{"compound": "In₆Y₁₁Ge₄", "space_group": "I4/mmm, tetragonal", "system": "(101) surface plane, top layer Y, then Ge and, on the other side, top layer YGe, then 2 Y", "method": "r²SCAN", "surface energy averaged over both terminations [J/m2]": 1.27, "mean direction-averaged surface stress (tensile positive) [N/m]": 0.8}
{"compound": "cubic Laves phase YCo2", "space_group": "Fd-3m", "system": "(111) surface, ending in Co over Y and, on the other side, ending in Y over 3 Co", "method": "r²SCAN", "surface energy averaged over both terminations [J/m2]": 1.42, "mean direction-averaged surface stress (tensile positive) [N/m]": 3.3}
{"compound": "A15 V3Au", "space_group": "Pm-3n", "system": "(100) surface, ending in half a plane of V over V2Au", "method": "r²SCAN", "surface energy averaged over both terminations [J/m2]": 2.37, "mean direction-averaged surface stress (tensile positive) [N/m]": 0.9}
{"compound": "SrMnCuGe2", "space_group": "I-4m2", "system": "(001) surface, ending in Sr over Ge and, on the other side, ending in Ge over MnCu", "method": "r²SCAN", "surface energy averaged over both terminations [J/m2]": 1.10, "mean direction-averaged surface stress (tensile positive) [N/m]": 0.4}
{"compound": "Rh₂YSi₂", "space_group": "I4/mmm, tetragonal", "system": "(101) surface plane, top layer Rh, then Si and, on the other side, top layer Y, then Rh", "method": "r²SCAN", "surface energy averaged over both terminations [J/m2]": 2.10, "mean direction-averaged surface stress (tensile positive) [N/m]": 0.9}
{"compound": "B20 BeAu", "system": "(111) surface plane, top layer half a plane of Au, then 3 Be and, on the other side, top layer half a plane of Au, then Be", "method": "r²SCAN", "surface energy averaged over both terminations [J/m2]": 1.31, "mean direction-averaged surface stress (tensile positive) [N/m]": 0.5}
{"compound": "Ga₃Mg₉Sr", "space_group": "C2/m, monoclinic", "system": "(001) surface plane, top layer 2 Mg, then 2 Mg and MgGa and, on the other side, top layer SrGa₂, then 2 Mg", "method": "r²SCAN", "surface energy averaged over both terminations [J/m2]": 0.84, "mean direction-averaged surface stress (tensile positive) [N/m]": 0.9}
{"compound": "SnVO2", "space_group": "R-3m", "system": "(10-11) surface, ending in Sn over O and, on the other side, ending in O over V", "method": "r²SCAN", "surface energy averaged over both terminations [J/m2]": 0.81, "mean direction-averaged surface stress (tensile positive) [N/m]": 1.4}
{"compound": "Fe₇Ca₂O₁₁", "space_group": "C2/m, monoclinic", "system": "(001) surface plane, top layer O, then Fe and, on the other side, top layer CaO, then O and Fe", "method": "r²SCAN", "surface energy averaged over both terminations [J/m2]": 1.40, "mean direction-averaged surface stress (tensile positive) [N/m]": -0.7}
{"compound": "CoFeGe₄", "space_group": "Cmmm, orthorhombic", "system": "(110) surface plane, top layer Ge, then Co and, on the other side, top layer Ge, then Fe", "method": "r²SCAN", "surface energy averaged over both terminations [J/m2]": 1.44, "mean direction-averaged surface stress (tensile positive) [N/m]": 1.2}
{"compound": "GaZnLa", "space_group": "P6₃/mmc, hexagonal", "system": "(101̄0) surface plane, top layer 2 La, then ZnGa and, on the other side, top layer ZnGa, then ZnGa", "method": "r²SCAN", "surface energy averaged over both terminations [J/m2]": 1.38, "mean direction-averaged surface stress (tensile positive) [N/m]": 0.3}
{"compound": "V₂CAs MAX phase", "system": "(0001) surface plane, top layer As, then V and, on the other side, top layer V, then C", "method": "r²SCAN", "surface energy averaged over both terminations [J/m2]": 2.03, "mean direction-averaged surface stress (tensile positive) [N/m]": 5.5}